DFT results

crystal  system  functional  remark  result
pristine GaN (10-10) facet  surface Ga atom (bonded to 3 N, and to Cl of the adsorbate; 0.1 Å below the adsorbate-free surface's top heavy atom; one of 2 alike) beside intact adsorbed HfCl4, surface coverage 1.01 nm⁻²  r²SCAN ΔSCF on r²SCAN+rVV10 geometries  its lab check passed, but had no case like this  Ga 2p3/2 CLS relative to the substrate component 1.00 eV; initial-state contribution to the substrate-referenced gallium 2p3/2 binding-energy shift 0.93 eV; screening component of the substrate-referenced gallium 2p3/2 binding-energy shift 0.07 eV
pristine β-Ga2O3(010)  surface Ga atom (bonded to 5 O; 1.7 Å below the adsorbate-free surface's top heavy atom) beside the adsorbed product of the step Hf(NMe2)4 → Hf(NMe2)3* + NMe2*, surface coverage 0.73 nm⁻²  PBEsol ΔSCF on r²SCAN+rVV10 geometries  its lab check passed, but had no case like this; the surface is metastable, as it has a lower form; the product may have lower forms  Ga 2p3/2 CLS relative to the substrate component 0.55 eV